Simulation summary

HSE06 run on monoclinic hafnium(IV) oxide, phosphorus at the oxygen position, 3-fold Hf-coordinated O site, mean distance 2.08 Å, total magnetic moment 1 μB for q = +6 and 0 μB for q = +5, metastable configuration for q = +5 (remark: it has rearranged away from the named sites; one charge is never the lowest (negative U); an unsure charge correction; such values missed their lab check) finished: relaxation energy in charge state +6, from the equilibrium geometry of charge state +5 = 2.11 eV, relaxation energy in charge state +5, from the equilibrium geometry of charge state +6 = 2.22 eV
DD-r2SCAN run on alpha-quartz silicon(IV) oxide (P3_221), potassium in an interstitial position, spin-polarized, total moment 0 μB at charge state +1 and 1 μB at charge state 0 (remark: one charge is never the lowest (negative U); such values missed their lab check) finished: relaxation energy in charge state +1, from the equilibrium geometry of charge state 0 = 3.60 eV
HISS run on β-Si3N4 (P63/m), Re on Si's site, net spin 0 μB at charge -1 and 1 μB at charge -2, in a metastable form at charge -2 (remark: one charge is never the lowest (negative U); such values missed their lab check) finished: relaxation energy in charge state -1, from the equilibrium geometry of charge state -2 = 0.97 eV, Huang–Rhys S of the final charge state -1 after a vertical transition at the geometry of charge state -2 = 30, effective vibrational energy ħΩ of the charge -1 state along the -1/-2 configuration coordinate = 27 meV, relaxation energy in charge state -2, from the equilibrium geometry of charge state -1 = 0.80 eV, Huang–Rhys S of the final charge state -2 after a vertical transition at the geometry of charge state -1 = 26, effective vibrational energy ħΩ of the charge -2 state along the -1/-2 configuration coordinate = 24 meV
HSE06 run on diamond cubic elemental silicon (Fd-3m), substitutional rhodium, spin-polarized, total moment 1 μB at charge state 0 and 0 μB at charge state -1 (remark: such values missed their lab check) finished: relaxation energy in charge state 0, from the equilibrium geometry of charge state -1 = 0.19 eV, Huang–Rhys S of the final charge state 0 after a vertical transition at the geometry of charge state -1 = 11, effective vibrational energy ħΩ of the charge 0 state along the 0/-1 configuration coordinate = 17 meV, relaxation energy in charge state -1, from the equilibrium geometry of charge state 0 = 0.19 eV, Huang–Rhys S of the final charge state -1 after a vertical transition at the geometry of charge state 0 = 11, effective vibrational energy ħΩ of the charge -1 state along the 0/-1 configuration coordinate = 17 meV